Computed values

formula; case; functional; remark; Bader charge on Ti in the core-hole state, including the charge of the hole [e]
bare anatase TiO2(101); "surface Ti atom (bonded to 5 O, and to F of the adsorbate; 0.8 Å below the adsorbate-free surface's top heavy atom; one of 2 alike) beside intact adsorbed hexafluorobutadiene, coverage 0.86 per nm²"; r2SCAN on r2SCAN+rVV10 geometries; "at best metastable, as a reacted form is lower; less sure, as electrons probably drifted into a level that the hole pulls down"; 2.08